Simulation summary

| crystal | symmetry | case | method | remark | result |
|---|---|---|---|---|---|
| K2HF | R-3m | neutral K vacancy, 52-atom cell | DFT (r2SCAN) | - | net spin moment of the cell 1 μB; largest spin moment on one atom 0.166 μB |
| (112̄0)-oriented ordered SrAuP₀.₅As₀.₅ surface | P6̄m2, hexagonal | film thickness 8.8 Å | DFT (PBEsol) | - | electron affinity 3.3 eV |
| Zr₅Ru₆Al | C2/m, monoclinic | - | vdW-DF3-opt2 | - | density of states within about 0.4 eV of the Fermi level 0.305 states/eV per atom |
| Pb3Mg2Se2Te3 | Immm | - | hybrid DFT (HSE06) | - | energy of formation -0.7 eV/atom |
| zircon-type LuVO₄ | I4₁/amd, tetragonal | Br_{O} defect, 1 out of 24 | N12 | doubtful: it includes the strain energy of another functional's geometry | substitution energy 4.7 eV |
| Mg3Se2Te | Cc | P substituting for Se (site 1 of 2), 1 in 16 | DFT (PBEsol) | - | net spin moment of the cell 1 μB; largest spin moment on one atom 0.341 μB |
| Ca3Al2O6 | I4/mmm | (101) surface, 10.8 Å film | hybrid DFT (HSE06) | - | surface energy 1.0 J/m2 |
| (112̄0)-oriented Ti₆GaN surface | R3̄, rhombohedral | film thickness 7.7 Å | DFT (PBEsol) | - | surface energy 2.3 J/m2 |
| Ba₂Sr₇ | P3̄1m, trigonal | Hᵢ× defect, 27-site supercell | hybrid DFT (HSE06) | doubtful: the cells may be in different spin or electronic states, so their differences needn't come from the stated change | net spin moment of the cell 1 μB; largest spin moment on one atom 0.122 μB |
| Hf2TaGe6 | C222 | (001) surface, 13.8 Å film | HSE03 | - | density of states within about 0.2 eV of the Fermi level 0.413 states/eV per atom |
| Ni₆InPdSn₃Sb | Pmm2, orthorhombic | - | DFT (r2SCAN) | - | volume 17 Å³/atom |
| Sc2NiAl8 | P4/mmm | - | r2SCAN+SOC | - | density of states within about 0.4 eV of the Fermi level 0.303 states/eV per atom |
| Fe2Pd6Au | Fmmm | - | hybrid DFT (HSE06) | - | density of states within about 0.2 eV of the Fermi level 0.379 states/eV per atom; spin polarisation near the Fermi level -44.65 %; largest spin moment on one atom 3.675 μB |
| 1T-TiSe₂ | P3̄m1, trigonal | - | vdW-DF2 | - | density of states within about 0.4 eV of the Fermi level 0.358 states/eV per atom |
| (010)-oriented ordered K₀.₅Na₀.₅TlO surface | Cm, monoclinic | film thickness 3.5 Å | SOGGA | - | electron affinity 1.3 eV |
| Mn₂SnS₆ | C2/m, monoclinic | - | rVV10 | - | bulk modulus 38 GPa |
| CoCuSn4 | P4/mmm | (101) surface, 10.8 Å film | DFT (PBEsol) | - | work function 4.3 eV |
| NbW₃CN₃ | Cm, monoclinic | Sb_{W} defect (next to 1 C and 5 N), 1 out of 9 | hybrid DFT (HSE06) | doubtful: it includes the strain energy of another functional's geometry | substitution energy 4.1 eV |
| (101̄0)-oriented Y₃RuAl₃Sn₂ surface | P6̄2m, hexagonal | film thickness 12.4 Å | HSE03 | - | density of states within about 0.2 eV of the Fermi level 0.338 states/eV per atom |
| (110)-oriented Au₃Ag₂ surface | P4/m, tetragonal | film thickness 4.5 Å | DFT (r2SCAN) | - | mean distance to the nearest neighbour 2.781 Å; distance between the film's outermost nuclei 3.283 Å; shortest distance between two atoms 2.738 Å |
| SrSnO3 | Cmcm | Si substituting for Sn, 1 in 6 | SOGGA | doubtful: it includes the strain energy of another functional's geometry | substitution energy -1.7 eV |
| MgHfAs2 | R3m | (11-20) surface, 3.8 Å film | DFT (PBEsol) | - | ionization energy 4.9 eV |
| TaSe2 | P-6m2 | Cd substituting for Ta (site 3 of 3), 1 in 12 | HSE06+D3(BJ) | - | density of states within about 0.4 eV of the Fermi level 0.482 states/eV per atom |
| Si2Te3 | P-31m | sheet, 2 layers | r2SCAN+rVV10 | - | mean distance to the nearest neighbour 2.532 Å; height between the outermost atoms 10.70 Å; mean spacing of the layers 7.064 Å |